{"compound": "amorphous silicon oxycarbide with 9% C and no H (modelled as Si42C10O64)", "system": "reaction Si-C + H2O → Si-OH + H-C of one molecule with one Si-C bond, at one 1.89 Å bond picked as typical, with the attacked Si bonded to 2 O and 2 C, and the leaving C to 4 Si at angles of 84°, 103° and 112° to the bond, with the molecule beside it, before it reacts", "method": "r2SCAN+rVV10", "remark": "the glass is a bond-switching model", "d(Si–C) between the attacked and leaving atoms [angstrom]": 1.87, "Si–O distance (attacked atom to the molecule's O) [angstrom]": 3.44, "interatomic distance between the reacting molecule's O and the migrating H [angstrom]": 0.97, "distance between the leaving C and the transferred H [angstrom]": 4.27}
{"compound": "H-containing amorphous SiBCN (8 at.% H, simulated as Si28B24N54C8H10)", "system": "reaction Si-C + NH3 → Si-NH2 + H-C of one molecule with one Si-C bond, at one 1.81 Å bond picked as typical, with the attacked Si bonded to 2 N and 2 C, and the leaving C to 2 B and 2 Si at angles of 81°, 104° and 132° to the bond, in the product", "method": "r2SCAN+rVV10", "remark": "the glass is a bond-switching model; other bonds change too; the attacked bond doesn't fully break", "d(Si–C) between the attacked and leaving atoms [angstrom]": 2.02, "Si–N distance (attacked atom to the molecule's N) [angstrom]": 1.82, "interatomic distance between the reacting molecule's N and the migrating H [angstrom]": 2.20, "distance between the leaving C and the transferred H [angstrom]": 1.11}